DFT results

crystal	system	functional	remark	result
sinoite (disilicon dinitride oxide)	phosphorus substitutional on silicon complexed with a phosphorus substitutional on silicon, defect charge +1, electron spin 1/2, point symmetry ~C1	DD-PBE0 on HSE06 geometries	this charge is never the stable one	net spin magnetization summed over all N sites 0.29 electrons; net spin magnetization summed over all O sites 0.19 electrons; net spin magnetization summed over all P sites 0.49 electrons; net spin magnetization summed over all Si sites 0.03 electrons
low quartz (silica)	sulfur substitutional on oxygen complexed with a nitrogen substitutional on oxygen, defect charge 0, electron spin 1/2, point symmetry ~C1	r2SCAN on HSE06 geometries	-	net spin magnetization summed over all N sites 0.73 electrons; net spin magnetization summed over all O sites 0.08 electrons; net spin magnetization summed over all S sites 0.18 electrons; net spin magnetization summed over all Si sites 0.01 electrons
β-silicon nitride	rhodium substitutional on silicon, spin-1 center in the -1 charge state, symmetry close to C1	DD-PBE0 on HSE06 geometries	-	net spin magnetization summed over all N sites 0.63 electrons; net spin magnetization summed over all Rh sites 1.27 electrons; net spin magnetization summed over all Si sites 0.10 electrons